| crystal | symmetry | case | theory | result |
|---|---|---|---|---|
| zinc-blende CdTe | - | ε_[110] = -1.6%, uniaxial | PBEsol+D3 | lowest ω_opt(Γ) (< 0 if imaginary) 155.9 cm^-1 |
| Mg6CdO7 | Immm | - | r2SCAN | lowest ω_opt(Γ) (< 0 if imaginary) 95.24 cm^-1; average lattice thermal conductivity at room temperature 10.71 W/m·K; average lattice thermal conductivity of the isotopically pure crystal at room temperature 11.04 W/m·K |